DFT results

r²SCAN+rVV10 run on Te2Se (Cmcm) finished: density = 5.61 g/cm³
r²SCAN+U+rVV10 run on BiMnO2Cl (P21/m) finished: formation energy = -1.65 eV atom⁻¹
r2SCAN run on NbPtGe (Pnma) finished: resistivity–mean free path product along the worst axis = 23.5 ×10⁻¹⁶ Ω m²
r2SCAN run on Ca5Pd6Ge6 (Im-3m) finished: CIE L* = 75, CIELAB a* = -11, CIE 1976 b* coordinate = 6, CIELAB chroma = 12
HSE06 run on NbNiTeSe (Pmna) finished: calculated band gap = 0.00 eV
r2SCAN run on La2AuGa (Amm2) finished: La 5d orbital occupancy per atom = 2.1, centroid of the occupied La 5d PDOS (EF = 0) = -1.87 eV, La 4f orbital occupancy per atom = 0.1, centroid of the occupied La 4f PDOS (EF = 0) = -1.45 eV, Au 5d orbital occupancy per atom = 9.5, centroid of the occupied Au 5d PDOS (EF = 0) = -4.99 eV
r2SCAN run on ZrRh6Al5 (Cmmm) finished: unscreened plasma frequency = 3.67 eV, square root of the mean-square Fermi velocity = 4.91 ×10⁵ m/s, product of electrical resistivity ρ and carrier mean free path λ = 19.3 ×10⁻¹⁶ Ω m², min. plasma freq. = 2.83 eV, maximum plasma frequency = 4.62 eV, ρλ along the most favorable axis = 11.3 ×10⁻¹⁶ Ω m²
r2SCAN run on Zr8Ga4CN3 (P-3m1) finished: average net Bader charge per Zr atom = 1.58 e, average net Bader charge per Ga atom = -1.13 e, average net Bader charge per C atom = -2.18 e, average net Bader charge per N atom = -1.97 e